Simulation summary

a-HfO2 with a surface OH coverage of 6.7 per nm², reaction [C3H3N2]H* + Hf(NMe2)4 → [C3H3N2]Hf(NMe2)3* + HNMe2 (Hf(NMe2)4 = tetrakis(dimethylamido)hafnium) at a full inhibitor layer of imidazole (bound by imidazole + OH* → C3H3N2* + H2O; 3.3 per nm²), less one molecule per cell,, simulation cell cross-section 1.19 nm² / HSE06-D3(BJ)//r2SCAN+rVV10 (remark: not checked against measurements; an unconfirmed saddle; one patch of a glass that a learned potential made; other bonds change too) / transition-state energy (relative to the separated reactants) -1.19 eV / activation barrier (from the adsorbed state) 0.29 eV